PBEsol+DMFT predicts that Co4Pd in Immm, orthorhombic has a maximum PM-phase persistent d-shell moment of 1.303 Bohr magnetons, a largest instantaneous d-shell magnetic moment of 1.781 Bohr magnetons and a quasiparticle mass enhancement of 3.288.
HSE06 predicts that CuRu2 in I4/mmm, tetragonal has a mean density of states in a window of roughly ±0.2 eV centred on E_F of 0.508 states/eV per atom and a mean carrier speed at the Fermi energy of 6.511 10⁵ m/s.
r2SCAN gives Cu2AgZn in P4/mmm a volume of 13.4 Å³ per atom.
LDA gives AlBCr2 in P6_3/mmc, hexagonal (-0.8% axial strain in the [11-20] direction) a mean density of states in a window of roughly ±0.2 eV centred on E_F of 0.854 states/eV per atom, an energy difference ΔE with respect to the unstrained lattice of 0.603 meV atom⁻¹ and a σ_uniaxial (tensile > 0) of -2.219 GPa.